compound & space group & theory & remark & highest optical phonon frequency at Γ [cm⁻¹] \\
\hline
monoclinic TiNbAl6 & C2/m & MACE-MPA-0 (machine-learned potential) & without LO-TO splitting & 351 \\